Task: estimate the ωB97M-V/C-PCM//B3LYP-D4 result for the aqueous-phase reaction of Sc(OH)2(NHScCl2(H2O))(H2O) with HCl to give Sc(OH)2(NH2)(H2O) and ScCl3(H2O) (undissociated molecules at 1 mol/L in pure water, no explicit solvent) (remark: checked against only a few measurements).
Answer: free-energy change ΔG from reactants to products at 25 °C -79.3 kJ mol⁻¹

Q: What does ωB97M-V/SMD//B3LYP-D4 give for the aqueous reaction HF + Hf(OH)3(NHHfF3) → HfF4 + Hf(OH)3(NH2) (undissociated molecules at 1 mol/L in pure water, no explicit solvent) (remark: checked against only a few measurements; the continuum hydrates HF too weakly)?
A: The free-energy change ΔG from reactants to products at 25 °C is -99.7 kJ mol⁻¹ and the electronic energy difference ΔEel (products minus reactants) is -88.9 kJ mol⁻¹.

Q: What does ωB97M-V/SMD//B3LYP-D4 give for the aqueous reaction Si(OH)3(N(CH3)(SiH3)) + H3PO4 → SiH3(NHCH3) + Si(OH)3(OP(O)(OH)2) (undissociated molecules at 1 mol/L in pure water, no explicit solvent) (remark: checked against only a few measurements)?
A: The free-energy change ΔG from reactants to products at 25 °C is -36.9 kJ mol⁻¹ and the electronic energy difference ΔEel (products minus reactants) is -39.7 kJ mol⁻¹.

Q: What does ωB97M-V/SMD//B3LYP-D4 give for the aqueous reaction H3PO4 + Zn(OH)(TeH)(H2O)2 → Zn(OH)(OP(O)(OH)2)(H2O)2 + TeH2 (undissociated molecules at 1 mol/L in pure water, no explicit solvent) (remark: checked against only a few measurements)?
A: The free-energy change ΔG from reactants to products at 25 °C is -1.7 kJ mol⁻¹ and the electronic energy difference ΔEel (products minus reactants) is -11.7 kJ mol⁻¹.

Task: estimate the DLPNO-CCSD(T)/CBS//B3LYP-D4 plus ωB97M-V/SMD solvation result for the conversion of Br2 and SiH2(GeH3)2 to GeH3Br and SiH2Br(GeH3) in an aqueous medium (undissociated molecules at 1 mol/L in pure water, no explicit solvent) (remark: checked against only a few measurements).
Answer: free-energy change ΔG from reactants to products at 25 °C -249.6 kJ mol⁻¹

Task: estimate the ωB97M-V/C-PCM//B3LYP-D4 result for the Si(OH)3(OSiF(OH)2) → Si(OH)3(OP(O)(OH)2) step in water (H3PO4 consumed, SiF(OH)3 produced) (undissociated molecules at 1 mol/L in pure water, no explicit solvent) (remark: checked against only a few measurements).
Answer: free-energy change ΔG from reactants to products at 25 °C 8.5 kJ mol⁻¹

Task: estimate the LC-ωPBE-D3(BJ)/SMD//B3LYP-D4 result for the conversion of H2O and SiF3(SiH2OH) to SiH3(OH) and SiF3(OH) in an aqueous medium (undissociated molecules at 1 mol/L in pure water, no explicit solvent) (remark: checked against only a few measurements).
Answer: free-energy change ΔG from reactants to products at 25 °C -116.2 kJ mol⁻¹

Q: What does ωB97M-V/SMD//B3LYP-D4 give for the aqueous reaction H2O2 + H6O5Si3 (SMILES O[Si]1(O)O[SiH2]O[SiH2]O1) → Si(OH)2(OOH)(OSiH2OSiH2OH) (undissociated molecules at 1 mol/L in pure water, no explicit solvent) (remark: checked against only a few measurements)?
A: The free-energy change ΔG from reactants to products at 25 °C is 37.1 kJ mol⁻¹ and the electronic energy difference ΔEel (products minus reactants) is -4.0 kJ mol⁻¹.

Q: What does r2SCAN-D4/SMD//B3LYP-D4 give for the aqueous reaction HOOCCOOH + Mo(O)2(OH)(OMo(O)2(OH)) → Mo(O)2(OH)(OC(O)(C(O)(OH))) + Mo(O)2(OH)2 (undissociated molecules at 1 mol/L in pure water, no explicit solvent) (remark: checked against only a few measurements)?
A: The free-energy change ΔG from reactants to products at 25 °C is 30.1 kJ mol⁻¹.

Task: estimate the LC-ωPBE-D3(BJ)/SMD//B3LYP-D4 result for the aqueous reaction HF + Si(SiH3)3(NHSiH3) → SiF(SiH3)3 + SiH3(NH2) (undissociated molecules at 1 mol/L in pure water, no explicit solvent) (remark: checked against only a few measurements; the continuum hydrates HF too weakly).
Answer: free-energy change ΔG from reactants to products at 25 °C -49.5 kJ mol⁻¹

Q: What does LC-ωPBE-D3(BJ)/SMD//B3LYP-D4 give for the conversion of HF and SiH2(OH)2 to SiHF(OH)2 and H2 in an aqueous medium (undissociated molecules at 1 mol/L in pure water, no explicit solvent) (remark: checked against only a few measurements; the continuum hydrates HF too weakly)?
A: The free-energy change ΔG from reactants to products at 25 °C is -122.0 kJ mol⁻¹.

Task: estimate the ωB97M-V/SMD//B3LYP-D4 result for the conversion of HOCl and GeH(GeH3)3 to HCl and Ge(OH)(GeH3)3 in an aqueous medium (undissociated molecules at 1 mol/L in pure water, no explicit solvent) (remark: checked against only a few measurements).
Answer: free-energy change ΔG from reactants to products at 25 °C -263.5 kJ mol⁻¹ and electronic energy difference ΔEel (products minus reactants) -268.5 kJ mol⁻¹

Q: What does PBE0-D3(BJ)/SMD//B3LYP-D4 give for the conversion of H2O and GeF(OH)(GeH3)2 to GeH4 and GeF(OH)2(GeH3) in an aqueous medium (undissociated molecules at 1 mol/L in pure water, no explicit solvent) (remark: checked against only a few measurements)?
A: The free-energy change ΔG from reactants to products at 25 °C is -12.7 kJ mol⁻¹.

Task: estimate the ωB97M-V/SMD//B3LYP-D4 result for HCl + Si(OH)3(OSc(OH)2(H2O)) → Si(OH)4 + ScCl(OH)2(H2O) (in water) (undissociated molecules at 1 mol/L in pure water, no explicit solvent) (remark: checked against only a few measurements).
Answer: free-energy change ΔG from reactants to products at 25 °C -52.0 kJ mol⁻¹ and electronic energy difference ΔEel (products minus reactants) -41.4 kJ mol⁻¹

Q: What does PBE0-D3(BJ)/SMD//B3LYP-D4 give for the conversion of SiF3(NHSiF3) and H2O to SiF3(NH2) and SiF3(OH) in an aqueous medium (undissociated molecules at 1 mol/L in pure water, no explicit solvent) (remark: checked against only a few measurements)?
A: The free-energy change ΔG from reactants to products at 25 °C is -50.3 kJ mol⁻¹.

Task: estimate the DLPNO-CCSD(T)/CBS//B3LYP-D4 plus ωB97M-V/SMD solvation result for the conversion of HOCl and SiH(OH)3 to HCl and Si(OH)4 in an aqueous medium (undissociated molecules at 1 mol/L in pure water, no explicit solvent) (remark: checked against only a few measurements).
Answer: free-energy change ΔG from reactants to products at 25 °C -367.4 kJ mol⁻¹